Computed values

According to DFT (LDA), a 2D sheet of 3R-molybdenum(IV) selenide (R3m) (1 layer) has a hole mass (harmonic mean over directions) of 0.629 m_e. According to TPSS, ordered W0.5Mo0.5SSe (Cm) has a hole mass (harmonic mean over directions) of 0.748 m_e. At the TASK level, ordered Mg0.8Zn0.2S0.6Se0.4 (Cm) shows a hole mass (harmonic mean over directions) of 0.949 m_e. At the revPBE+D3 level, ordered BeCd0.5Zn0.5Te0.5Se1.5 (Cm) shows a hole mass (harmonic mean over directions) of 0.313 m_e and an energy of mixing from Be2CdZnTe4 and Be2CdZnSe4 in the Cm structure of -0.783 meV/atom. At the rSCAN level, a 2D sheet of ScGe2SbSe5 (P3m1) (1 layer) shows a hole mass (harmonic mean over directions) of 0.368 m_e. According to r2SCAN+D3(BJ), a sheet of SnPtS4 (C2/m) (1 layer) has a hole mass (harmonic mean over directions) of 0.469 m_e. According to DFT (LDA), Cu2GaBSe4 (I-4) has a hole mass (harmonic mean over directions) of 0.350 m_e, a shear modulus (Hill average) of 41.35 GPa, a Young's modulus (Hill average) of 107.9 GPa, an elastic constant C11 of 128.6 GPa and an elastic constant C12 of 72.69 GPa. According to DFT-PBEsol, ordered MgSn0.25Ge0.25Si0.5N2 (P1) has a hole mass (harmonic mean over directions) of 1.929 m_e, a shear modulus (Hill average) of 84.99 GPa, a Young's modulus (Hill average) of 216.0 GPa, a highest zone-centre vibration of the computed cell of 846.8 cm⁻¹ and an energy of mixing from Mg2GeSiN4 and Mg2SnSiN4 in the Pc structure of 7.691 meV/atom. At the DFT (LDA) level, a 2D sheet of beta-zirconium chloronitride (1 layer) shows a hole mass (harmonic mean over directions) of 3.096 m_e. According to DFT-PBE, LaYNb2O8 (P2) has a hole mass (harmonic mean over directions) of 1.971 m_e. According to DFT-PBE, ordered HgIn0.5Ga1.5Se4 (C2) has a hole mass (harmonic mean over directions) of 0.266 m_e. At the optB88-vdW level, Mg4Ge2SnSiN8 (P1) (remark: doubtful) shows a hole mass (harmonic mean over directions) of 2.106 m_e.